calcium chloride, (101) film, thickness ~14 Å, I replacing the outermost Cl atoms / HISS / calculated band gap: 5.31 eV
hexagonal AlRhU (P-62m, No. 189), Ir substitutional on Rh (Ir_Rh) (next to 6 Al and 3 U), on 1 of 9 sublattice sites / HSE (remark: doubtful: it includes the strain energy of another functional's geometry) / substitution energy: -0.16 eV